DFT results

With DFT (r2SCAN), we obtain for K3Ag2AuAs2 in C2/m an effective mass of electrons of 0.26 m_0.

With DFT (r2SCAN), we obtain for KLaSn2O6 in P4/mmm an effective mass of electrons of 0.24 m_0.

With GLLB-SC, we obtain for ordered Cd0.5Zn0.5Te in P-4m2 (uniaxial strain ∥ [110]: +2%) an effective mass of electrons of 0.09 m_0.

Calculations on SnGe3Si6 in R3m with DFT (r2SCAN) (remark: doubtful: the gap is so narrow that the bands may be inverted) yield an effective mass of electrons of 0.28 m_0.

With DFT (PBEsol), we obtain for Li2TaBiO6 in R3 an effective mass of electrons of 0.76 m_0.

With DFT (r2SCAN), we obtain for ordered K2Na0.25Li0.75P in Imm2 an effective mass of electrons of 0.22 m_0.

With DFT (r2SCAN), we obtain for Sc4In3N7 in I4/mmm (at 6 GPa) an effective mass of electrons of 0.33 m_0.

With DFT (PBEsol), we obtain for WS3 in P21/c an effective mass of electrons of 0.39 m_0.

With AM05, we obtain for InSeO3F in P-1 an effective mass of electrons of 0.78 m_0.

Calculations on GaAl3P3Bi in R3m with DFT (r2SCAN) yield an effective mass of electrons of 0.25 m_0.

With BEEF-vdW, we obtain for C3H9Br2ISe in C2/c (remark: doubtful) an effective mass of electrons of 3.81 m_0.

With TM, we obtain for Lu2Si2O7 in C2/m (at 3 GPa) an effective mass of electrons of 0.47 m_0.

With BEEF-vdW, we obtain for Cs2BaZn2Se4 in C2/m an effective mass of electrons of 0.25 m_0.

Calculations on LiAlSe2 in I-42d (-2.4% uniaxial strain along [100]) with TASK yield an effective mass of electrons of 0.40 m_0.

Calculations on In3Ga4P6As in Cm with DFT (r2SCAN) yield an effective mass of electrons of 0.09 m_0.

With r2SCAN+D3(BJ), we obtain for C6Al2Cl10N2S4 in P-1 (at a pressure of 1.5 GPa) (remark: doubtful) an effective mass of electrons of 1.86 m_0.

Calculations on LiFeC2O6 in R-3 with DFT (PBEsol) (remark: not the ground state; doubtful) yield an effective mass of electrons of 4.05 m_0.

Calculations on C2H4N4 in P21/c (at a pressure of 0.5 GPa) with HSE06+D3(BJ) yield an effective mass of electrons of 1.01 m_0.

Calculations on CO2 in R-3c (at a pressure of 1 GPa) with LMBJ yield an effective mass of electrons of 3.29 m_0.

Calculations on C6Cl2N2S4 in P21/c (at a pressure of 6 GPa) with GAM yield an effective mass of electrons of 0.93 m_0.

Calculations on C14H14N4O4 in P-1 ((001) biaxial strain, ε = +3%) with HSE06+D3(BJ) (remark: doubtful) yield an effective mass of electrons of 2.58 m_0.

Calculations on FrRb2TaTe4 in P-42m (ordered, space group P222, 67% unlike pairs) with optPBE-vdW yield an effective mass of electrons of 0.79 m_0.

Calculations on ZrSn2S6 in P-31m with r2SCAN+rVV10 yield an effective mass of electrons of 0.52 m_0.

With r2SCAN-L, we obtain for Na2YSbTe4 in P2/m (remark: doubtful) an effective mass of electrons of 0.22 m_0.

Calculations on LiCdBN2 in I-4m2 with TASK yield an effective mass of electrons of 0.47 m_0.

Calculations on InGeS3 in C2/m with r2SCAN+D3(BJ) yield an effective mass of electrons of 0.32 m_0.

Calculations on PtN2 in Pa-3 ((001) biaxial strain, ε = +1.6%) with WC (remark: doubtful) yield an effective mass of electrons of 0.64 m_0.

Calculations on CsMg2Be2As3 in Pmmm with DFT (r2SCAN) yield an effective mass of electrons of 0.36 m_0.

With hybrid DFT (HSE06), we obtain for Pb3O4 in Pbam (uniaxial strain ∥ [100]: +1%) an effective mass of electrons of 0.47 m_0.

With DFT (PBEsol), we obtain for P3Cl14Br in I4/m (uniaxial strain ∥ [110]: -1%) an effective mass of electrons of 0.56 m_0.

With DFT (r2SCAN), we obtain for CsPbBr3 in P4/mbm (+2.4% biaxial strain in the (001) plane) (remark: doubtful: the result may have an error that comes from the set-up or the analysis) an effective mass of electrons of 0.28 m_0.

With HSE06+D3, we obtain for C10H14O4Pt in P-1 ((001) biaxial strain, ε = -2.4%) an effective mass of electrons of 2.15 m_0.